DFT results

Q: What does r²SCAN + Boltzmann transport give for CsCl-type IrAl(110) with 15.8 O atoms per nm², deposited at random and annealed (mean of 2 samples, 101 Å² surface cell) (remark: this method missed its lab check on pure metals; a wider cell would probably scatter more)?
A: The diffuse scattering fraction 1 - p (0 for specular scattering) is 0.497, the one surface's contribution to (ρ − ρ0)d in a thick film, averaged over all current directions is 21.59 μΩ cm nm, the surface-scattering contribution to the resistivity–thickness product per surface, thick-film limit, current along [001] is 15.04 μΩ cm nm and the surface-scattering contribution to the resistivity–thickness product per surface, thick-film limit, current along [1-10] is 27.90 μΩ cm nm.

Q: What does PBE0-D3(BJ) give for gaseous Y(hfac)3 (hfac: hexafluoroacetylacetonato)?
A: The coordination bond length Y-O, central atom to ligand is 2.247 Å, the IAO atomic charge at the Y center is 1.49 e and the QTAIM atomic charge q(Y) at the central atom is 2.36 e.

Q: What does ωB97M-V/SMD//B3LYP-D4 with no outer waters give for the aqueous species NbO(HPO4)(OH)2(H2O)⁻ (distorted octahedral, singlet, ligand bound by 2 phosphoryl O, protonated at phosphoryl O; ligand, in any protonation state: phosphate)?
A: The IAO partial charge of Nb is 1.79 e, the Σq_IAO over the HPO4 ligand is -1.32 e, the intrinsic atomic orbital (IAO) partial charge of the oxo ligand is -0.70 e, the IAO group charge averaged over the hydroxide ligands is -0.42 e, the intrinsic atomic orbital (IAO) charge of the aqua ligand is 0.08 e and the q_IAO(most positive H) is 0.436 e.

Task: estimate the PW6B95-D3(BJ)//ωB97X-D3(BJ) result for the reactant complex of the gas-phase oxidative addition W(CO)5 + HI → WHI(CO)5 (singlet) (remark: not checked against measurements).
Answer: H − H(separated reactants) at 298 K -80.2 kJ mol⁻¹